When hexagonal BeRbAs (space group P6$_{3}$/mmc) is calculated with PBEsol (remark: doubtful), the total (electronic + ionic) dielectric constant is 10.7.